According to r2SCAN+rVV10//rev-vdW-DF2, Al(hfac)(CH3)2 adsorbed on Rh(100) (hfac: hexafluoroacetylacetonate) (remark: the same calculation in rev-vdW-DF2 missed its lab check) has an adsorption energy, with more negative values meaning stronger binding of -3.62 eV and a formation energy with Al(s), CH4(g), H2O(g), HF(g) and H2(g) as reference species of 6.35 eV.
At the ωB97M-V//r2SCAN+rVV10 level, NH2 on GaAs(100)-(2×2) whose outermost layer consists of As-S pairs (coverage 0.78 × 10¹⁴ cm⁻², molecular state) (remark: not checked against measurements; a bond of the surface opens) shows an Ead (negative values indicate attraction to the surface) of -1.86 eV.
According to ωB97M-V//r2SCAN+rVV10, O2/GaSb(110), clean surface (coverage 0.63 × 10¹⁴ cm⁻², molecular state) (remark: the same calculation in r2SCAN+rVV10 missed its lab check; a bond of the surface opens) has an Ead (negative values indicate attraction to the surface) of -1.18 eV.
According to optB88-vdW//rev-vdW-DF2, BH3 on Br/Mo(321) at an Br precoverage of 7.2 atoms/nm² (surface cell area 1.11 nm²) (remark: the same calculation in rev-vdW-DF2 missed its lab check on clean surfaces) has an adsorption energy, with more negative values meaning stronger binding of -2.18 eV and a change in E_ads with respect to the pristine surface (positive = less strongly bound) of 0.46 eV.
At the ωB97M-V//r2SCAN+rVV10 level, CH4 adsorbate on a bare m-ZrO2(001) slab (coverage 0.93 × 10¹⁴ cm⁻², molecular state) (remark: the surface is metastable, as it has a lower form) shows an Ead (negative values indicate attraction to the surface) of -0.28 eV.
According to optB88-vdW//rev-vdW-DF2, SiH3CH3 adsorbed on Ru/Si-terminated CsCl-type RuSi(110) precovered with 6.2 CO per nm² (surface cell area 0.97 nm²) (remark: the same calculation in rev-vdW-DF2 missed its lab check on clean surfaces; it may split as it lands) has an adsorption energy, with more negative values meaning stronger binding of -0.92 eV and a change in E_ads with respect to the pristine surface (positive = less strongly bound) of 0.54 eV.
At the rev-vdW-DF2 level, Zn(C2H5)2* on Ru(0001) at an acac precoverage of 2.5 nm⁻² (1.59 nm² cell, acac: acetylacetonate) (remark: this method missed its lab check on clean surfaces; an adsorbed state may be short-lived; only a state on top of the layer, and a chemisorbed one may have been missed) shows an adsorption energy, with more negative values meaning stronger binding of -0.52 eV.
At the RPBE-D3//r2SCAN+rVV10 level, W(NtBu)2(NMe2)2 adsorbed on bare In0.5Ga0.5As(110) (coverage 0.51 × 10¹⁴ cm⁻², molecular state) (remark: the same calculation in r2SCAN+rVV10 missed its lab check; the alloy is an ordered stand-in) shows an Ead (negative values indicate attraction to the surface) of -1.15 eV.